Computed values

[r2SCAN+rVV10] Al2Te3 (P2_1/c): V/N = 33.3 Å³/atom